{"compound": "rubidium osmium fluoride Rb2OsF6", "space_group": "Fm-3m", "system": "neutral Os vacancy (V_Os), 36-atom supercell, elemental reference states", "method": "PBEsol", "energy of formation [eV]": 4.27}
{"compound": "SnGe3Te4", "space_group": "Pm", "system": "B substitutional on Ge (B_Ge) (site 2 of 3), 1/12 substitution", "method": "r2SCAN+rVV10", "calculated energy separation between the highest filled and lowest empty states [eV]": 0.059}
{"compound": "TaNbV2Ni12", "space_group": "Fmm2", "method": "r²SCAN", "mean atomic volume [Å^3/atom]": 11.5}
{"compound": "Ti-Ru-Au compound Ti2RuAu", "space_group": "P4/mmm", "system": "(110) surface, t_film = 4.3 Å", "method": "BEEF-vdW", "WF [eV]": 4.29}
{"compound": "cubic SrTiO3", "space_group": "Pm-3m", "system": "Pt substituting for Ti, 1 in 8", "method": "r²SCAN", "substitution energy [eV]": 8.67}
{"compound": "rutile VO2", "space_group": "P42/mnm", "system": "(101) surface, 11.9 Å film", "method": "r²SCAN", "mean NN distance [Å]": 1.793, "film thickness measured between the outermost atomic centers [Å]": 11.10, "minimum interatomic distance [Å]": 1.665}
{"compound": "TaRuCu", "space_group": "I4mm", "system": "Pt substituting for Ru, 1 in 9", "method": "PBEsol", "substitution energy [eV]": -0.49}
{"compound": "TaTe2", "space_group": "R3m", "system": "sheet, 3 layers", "method": "LDA", "DOS within ~0.2 eV of EF [states/eV per atom]": 0.944}
{"compound": "Yb-Pd-In compound Yb2Pd2In", "space_group": "P4/mbm", "system": "neutral Yb on the In site (Yb_In), 40-atom simulation cell", "method": "r²SCAN", "remark": "doubtful: the average over energy may be far from the value at the Fermi level itself, and can even change the other way", "DOS within ~0.4 eV of EF [states/eV per atom]": 5.384}
{"compound": "Cu2TeBr6", "space_group": "R-3", "method": "PET-MAD-S 1.6+D3(BJ) (machine-learned potential)", "formation enthalpy [eV per atom]": -0.54}
{"compound": "Mg-In compound Mg9In4", "space_group": "I4/m", "system": "neutral Mg vacancy (V_Mg) (site 1 of 3), 39-atom simulation cell", "method": "HSE06", "DOS within ~0.4 eV of EF [states/eV per atom]": 0.349}
{"compound": "sodium silver titanium telluride NaAg3TiTe4", "space_group": "P-43m", "system": "Mg substitutional on Ag (Mg_Ag), 1/12 substitution", "method": "r²SCAN", "substitution energy [eV]": -0.89}